First-principles data

| compound | symmetry | theory | result |
|---|---|---|---|
| CoGeNa2O4 | Pmn21, no. 31 | Boltzmann equation in r2SCAN+U | wave-like tunneling fraction of the lattice thermal conductivity at room temperature from the Boltzmann transport equation with r2SCAN+U 3.19 %; average phonon linewidth-to-frequency ratio at room temperature from the Boltzmann transport equation with r2SCAN+U 1.68 % |
| CuGeO3 (copper germanate) | R-3, no. 148 | Boltzmann equation in r2SCAN+U | wave-like tunneling fraction of the lattice thermal conductivity at room temperature from the Boltzmann transport equation with r2SCAN+U 13.49 %; r2SCAN+U average phonon linewidth-to-frequency ratio at room temperature 1.7 % |